Q: What does BLYP give for SrAg2SnS4 (I222) (-2.4% uniaxial strain along [010]) (remark: doubtful: it relaxed to a cell whose proportions differ from the given one's by over 8%)?
A: The volume is 27.4 Å^3/atom.

Task: estimate the SOGGA result for Hf₃Ta₄N₇ (#12).
Answer: volume 10.8 Å^3/atom

Q: What does HSE06 give for NiPtAl12 (P-1)?
A: The volume is 15.3 Å^3/atom.

Q: What does PBEsol give for WTi₄ (#12)?
A: The volume is 16.2 Å^3/atom.

Q: What does LDA give for boron monosulfide (#164)?
A: The volume is 13.5 Å^3/atom.

Q: What does PBEsol give for TiMoRu₂ (#123) ((100) in-plane biaxial strain of +0.8%)?
A: The volume is 14.4 Å^3/atom.

Task: estimate the PBEsol result for MnPtFeSn (#216) (under 4 GPa).
Answer: volume 14.3 Å^3/atom

Task: estimate the PBEsol result for Na₄AuI₂Cl (#2).
Answer: volume 28.6 Å^3/atom

Q: What does r²SCAN give for zinc-blende Si₀.₅Ge₀.₅ (ε_[001] = +2%, uniaxial)?
A: The volume is 21.5 Å^3/atom.

Task: estimate the HSE06 result for CrSbF₆ (#148) (remark: doubtful: it relaxed to a cell whose proportions differ from the given one's by over 8%).
Answer: volume 16.2 Å^3/atom

Q: What does MACE-MPA-0 (machine-learned potential) give for Rb₂Ag₂HfS₄ (#21)?
A: The volume is 29.0 Å^3/atom.

Q: What does rVV10 give for SnTe3 (P4/nmm) (started as P21/m)?
A: The volume is 33.7 Å^3/atom.